SevenNet-l3i5 (machine-learned potential) gives intermetallic Sr2Pd [I4/mmm] an E_form of -0.5 eV/atom.
DFT-LDA gives intermetallic V4Pt [C2/m] (remark: doubtful: it includes the strain energy of another functional's geometry) an E_form of -0.3 eV/atom.
r2SCAN+D4 gives AgAl2O3I [Cm] (remark: doubtful: it includes the strain energy of another functional's geometry) an E_form of -2.1 eV/atom.
SCAN+rVV10 predicts that CuHSe [P-1] (remark: doubtful: it includes the strain energy of another functional's geometry) has an E_form of 0.0 eV/atom.